First-principles data

[r2SCAN] hexagonal SiC (P6_3mc, #186), Li_i at the 90° Si-core Shockley partial in the basal plane, 4H polytype, Burgers vector 1/3⟨1-100⟩, line along ⟨11-20⟩, glide plane (0001), core structure: glide set, with the single-period reconstruction, one defect per 12.3 Å of line: nearest-neighbor distance of Li at the dislocation core, charge state +1 = 2.03 Å, Löwdin atomic charge of Li at the dislocation core (defect charge state +1) = 0.78 e, lowest-energy site to core center distance (q = +1) = 2.5 Å, percentage excess in Voronoi volume, in the pristine core, at its preferred site in charge state +1 = 2.8 %